Calculated properties

According to PBEsol, K3NaH4 (space group Pm-3m) (remark: doubtful: the cell and its end members may not have kept one structure) has an energy relative to the composition-weighted average of NaH and KH in their Fm-3m forms of 33.58 meV atom⁻¹.